Q: What does ωB97M-V with measured sublimation enthalpies and rev-vdW-DF2's formation energy of the solid give for the reaction 8 Al(C2H5)3(g) + RuCl2(CO)3(g) → RuAl6(s) + 2 AlCl(g) + 12 C2H4(g) + 12 C2H6(g) + 3 CO(g) (remark: this method missed its lab check)?
A: The 298 K reaction enthalpy is 1.52 eV.

Q: What does ωB97M(2) with measured sublimation enthalpies and rev-vdW-DF2's formation energy of the solid give for the reaction Ti(N(CH3)2)2Cl2(g) + 11/3 Al(CH3)3(g) + 9/2 H2(g) → Al3Ti(s) + 2/3 AlCl3(g) + 2 CH3NCH2(g) + 11 CH4(g) (remark: the same calculation in ωB97M-V missed its lab check)?
A: The 298 K reaction enthalpy is -4.52 eV.

Task: estimate the ωB97M(2) with measured sublimation enthalpies and rev-vdW-DF2's formation energy of the solid result for the reaction 3 IrCp(CO)2(g) + 5/3 Si3H8(g) → Ir3Si5(s) + 3 CpH(g) + 6 CO(g) + 31/6 H2(g) (remark: the same calculation in ωB97M-V missed its lab check).
Answer: 298 K reaction enthalpy -1.62 eV

Q: What does ωB97M(2) with measured sublimation enthalpies give for the reaction Ir(C2H4)2(acac)(g) + 23/2 N2O(g) → Ir(s) + 2 C2H4(g) + 5 CO2(g) + 23/2 N2(g) + 7/2 H2O(g) (acac: acetylacetonate) (remark: the same calculation in ωB97M-V missed its lab check)?
A: The 298 K reaction enthalpy is -34.65 eV.

Task: estimate the ωB97M(2) with measured sublimation enthalpies and rev-vdW-DF2's formation energy of the solid result for the reaction WCl5(g) + 9 SiH3Cl(g) → WSi2(s) + 7 SiCl2(g) + 27/2 H2(g) (remark: the same calculation in ωB97M-V missed its lab check).
Answer: 298 K reaction enthalpy 5.38 eV

Q: What does ωB97M(2) with measured sublimation enthalpies and rev-vdW-DF2's formation energy of the solid give for the reaction of gaseous TiI4 with 4 SiH2Cl2(g) to give solid TiSi2, 2 SiCl2(g), 4 HCl(g) and 4 HI(g) (remark: the same calculation in ωB97M-V missed its lab check)?
A: The 298 K reaction enthalpy is 8.29 eV.

Q: What does ωB97M(2) with measured sublimation enthalpies give for the reaction Ru(CO)5(g) + 5 O3(g) → Ru(s) + 5 CO2(g) + 5 O2(g) (remark: the same calculation in ωB97M-V missed its lab check)?
A: The 298 K reaction enthalpy is -21.49 eV.

Task: estimate the ωB97M-V with measured sublimation enthalpies and rev-vdW-DF2's formation energy of the solid result for the reaction Co(CO)3(NO)(g) + Al(CH3)3(g) → CoAl(s) + HCN(g) + 4 CO(g) + 2 H2(g) + CH4(g) (remark: this method missed its lab check).
Answer: 298 K reaction enthalpy -1.36 eV

Q: What does ωB97M(2) with measured sublimation enthalpies give for the reaction Pt(acac)2(g) + H2(g) → Pt(s) + 2 CH3C(O)CHCCH2(g) + 2 H2O(g) (acac: acetylacetonate) (remark: the same calculation in ωB97M-V missed its lab check)?
A: The 298 K reaction enthalpy is 2.03 eV.

Task: estimate the CCSD(T) with measured sublimation enthalpies result for the reaction Rh(C2H4)2(acac)(g) + 5/2 H2(g) → Rh(s) + 2 C2H4(g) + 2 CO(g) + 3 CH4(g) (acac: acetylacetonate).
Answer: 298 K reaction enthalpy -1.00 eV

Task: estimate the CCSD(T) with measured sublimation enthalpies result for the net deposition reaction MoI4 (g) + 4⁄3 NH3 (g) -> Mo (s) + 2⁄3 N2 (g) + 4 HI (g).
Answer: 298 K reaction enthalpy 0.70 eV

Q: What does ωB97M-V with measured sublimation enthalpies and rev-vdW-DF2's formation energy of the solid give for the reaction RhCp(CO)2(g) + 17/14 Al(CH3)3(g) + 1/2 H2(g) → RhAl(s) + 3/14 Al(CH3)2Cp(g) + CpH(g) + 2 CO(g) + 15/7 CH4(g) (remark: this method missed its lab check)?
A: The 298 K reaction enthalpy is -2.54 eV.

Q: What does ωB97M(2) with measured sublimation enthalpies and rev-vdW-DF2's formation energy of the solid give for the reaction 3 Al(N(CH3)2)3(g) + Sc(N(CH3)2)3(g) → Al3Sc(s) + 12 CH3NCH2(g) + 6 H2(g) (remark: the same calculation in ωB97M-V missed its lab check)?
A: The 298 K reaction enthalpy is 14.78 eV.

Q: What does ωB97M-V with measured sublimation enthalpies and rev-vdW-DF2's formation energy of the solid give for the reaction Ni(EtCp)2(g) + 2 SiH4(g) → NiSi2(s) + 2 cyclo[C(CCH2)CHCHCHCH](g) + 7 H2(g) (remark: this method missed its lab check)?
A: The 298 K reaction enthalpy is 3.83 eV.

Task: estimate the ωB97M(2) with measured sublimation enthalpies and rev-vdW-DF2's formation energy of the solid result for the reaction Ru(acac)3(g) + 1/2 Si2H6(g) → RuSi(s) + 3 CH3CHO(g) + 3 C2H4(g) + 3 CO(g) (acac: acetylacetonate) (remark: the same calculation in ωB97M-V missed its lab check).
Answer: 298 K reaction enthalpy 2.76 eV

Q: What does ωB97M(2) with measured sublimation enthalpies and rev-vdW-DF2's formation energy of the solid give for the reaction Cu(acac)2(g) + 2 [Al(N(CH3)2)3]2(g) + 4 H2(g) → CuAl2(s) + 2 Al(N(CH3)2)2(acac)(g) + 8 HN(CH3)2(g) (acac: acetylacetonate) (remark: the same calculation in ωB97M-V missed its lab check)?
A: The 298 K reaction enthalpy is 1.34 eV.

Task: estimate the ωB97M-V with measured sublimation enthalpies result for the reaction NiCl2(g) + H2(g) → Ni(s) + 2 HCl(g) (remark: this method missed its lab check).
Answer: 298 K reaction enthalpy -1.25 eV

Task: estimate the ωB97M(2) with measured sublimation enthalpies and rev-vdW-DF2's formation energy of the solid result for the reaction 4 Ru(acac)3(g) + 26 Al(CH3)2Cl(g) + 12 H2(g) → Ru4Al13(s) + 13 Al(CH3)Cl2(g) + 6 CH3CCC(CH3)O(g) + 6 CH3CHO(g) + 6 CH3CCH(g) + 39 CH3(g) + 12 H2O(g) (acac: acetylacetonate) (remark: the same calculation in ωB97M-V missed its lab check).
Answer: 298 K reaction enthalpy 80.67 eV

Q: What does ωB97M-V with measured sublimation enthalpies and rev-vdW-DF2's formation energy of the solid give for the reaction Co(iPr-dad)2(g) + 3/2 SiH3Cl(g) → CoSi(s) + 2 CH3CH(CH3)NCCHNC(CH3)CH3(g) + 1/2 SiHCl3(g) + 4 H2(g) (iPr-dad: 1,4-diisopropyl-1,4-diazabutadiene) (remark: this method missed its lab check)?
A: The 298 K reaction enthalpy is 2.10 eV.

Q: What does ωB97M-V with measured sublimation enthalpies and rev-vdW-DF2's formation energy of the solid give for the reaction Co(Me-amd)2(g) + Si2H6(g) → CoSi2(s) + HMe-amd(g) + CH3NCNCH3(g) + 1/2 C2H4(g) + 3 H2(g) (HMe-amd: N,N'-dimethylacetamidine, Me-amd: N,N'-dimethylacetamidinate) (remark: this method missed its lab check)?
A: The 298 K reaction enthalpy is -1.40 eV.

Q: What does CCSD(T) with measured sublimation enthalpies and rev-vdW-DF2's formation energy of the solid give for the reaction 4/3 AlH3(N(CH3)3)(g) + IrCl(CO)3(g) → IrAl(s) + 1/3 AlCl3(g) + 4/3 N(CH3)3(g) + 3 CO(g) + 2 H2(g)?
A: The 298 K reaction enthalpy is -1.45 eV.

Q: What does ωB97M(2) with measured sublimation enthalpies and rev-vdW-DF2's formation energy of the solid give for the reaction 3 Rh(CH2CHCH2)3(g) + 4 SiH3CH3(g) → Rh3Si4(s) + 31/3 CH3CHCH2(g) + 7/2 H2(g) (remark: the same calculation in ωB97M-V missed its lab check)?
A: The 298 K reaction enthalpy is -8.12 eV.

Task: estimate the ωB97M-V with measured sublimation enthalpies and rev-vdW-DF2's formation energy of the solid result for the reaction of gaseous Mo(CO)6 with 2 SiH3CH3(g) to give solid MoSi2, 6 CO(g), 2 H2(g) and 2 CH4(g) (remark: this method missed its lab check).
Answer: 298 K reaction enthalpy 0.08 eV

Q: What does ωB97M(2) with measured sublimation enthalpies and rev-vdW-DF2's formation energy of the solid give for the reaction Ti(N(CH3)2)4(g) + 1/2 [AlI3]2(g) + 3/2 H2(g) → TiAl(s) + 2 HN(CH3)2(g) + 2 CH3NCH2(g) + 3 HI(g) (remark: the same calculation in ωB97M-V missed its lab check)?
A: The 298 K reaction enthalpy is 6.22 eV.

Task: estimate the ωB97M-V with measured sublimation enthalpies and rev-vdW-DF2's formation energy of the solid result for the overall reaction 2 RuH2(PF3)4(g) + 6 SiH3Cl(g) → Ru2Si3(s) + 8 PF3(g) + 3 SiCl2(g) + 11 H2(g) (remark: this method missed its lab check).
Answer: 298 K reaction enthalpy 4.49 eV

Task: estimate the ωB97M-V with measured sublimation enthalpies result for the net reaction WCl6 → W + 3 Cl2 (solid W, gas-phase WCl6 and Cl2) (remark: this method missed its lab check).
Answer: 298 K reaction enthalpy 5.30 eV

Task: estimate the ωB97M(2) with measured sublimation enthalpies and rev-vdW-DF2's formation energy of the solid result for the reaction NiCp(NO)(g) + 1/2 Si2Cl6(g) + 9/2 H2(g) → NiSi(s) + CpH(g) + 3 HCl(g) + NH3(g) + H2O(g) (remark: the same calculation in ωB97M-V missed its lab check).
Answer: 298 K reaction enthalpy -1.59 eV

Task: estimate the ωB97M-V with measured sublimation enthalpies and rev-vdW-DF2's formation energy of the solid result for the reaction Ru(EtCp)2(g) + 1/2 [AlH(CH3)2]3(g) → RuAl(s) + 1/2 Al(CH3)3(g) + 2 cyclo[C(CHCH3)CHCHCHCH](g) + H2(g) + 3/2 CH4(g) (remark: this method missed its lab check).
Answer: 298 K reaction enthalpy 1.07 eV